First-principles data

formula, system, theory, remark, dissociation energy (T = 0 K) [eV]
the gas-phase dissociation EtCOMe⁺ → CH3C(O)CH2 + CH3⁺, parent molecule: 2-butanone, ωB97M-V//ωB97X-D3(BJ), not checked against measurements, 3.94
gas-phase dissociation SnCl2(thf)⁺ → SnCl(thf)⁺ + Cl, thf: tetrahydrofuran, ωB97M-V//ωB97X-D3(BJ), not checked against measurements, 1.49
gas-phase dissociation SnMe3Cl⁻ → SnMe3 + Cl⁻, -, ωB97M-V//ωB97X-D3(BJ), not checked against measurements, 0.86
bond cleavage in isolated Ge(SiH3)3⁻ giving Ge(SiH3)2 + SiH3⁻, -, ωB97M-V//ωB97X-D3(BJ), not checked against measurements, 3.41